DFT results

SrCuAs₂ in P4/nmm by r2SCAN => mean net atomic charge of Sr from Bader analysis 1.40 e, mean net atomic charge of Cu from Bader analysis 0.18 e, mean net atomic charge of As from Bader analysis -0.79 e
RhPd₄Pt₄ in I4/mmm by r2SCAN => mean net atomic charge of Rh from Bader analysis 0.27 e, mean net atomic charge of Pd from Bader analysis 0.08 e, mean net atomic charge of Pt from Bader analysis -0.15 e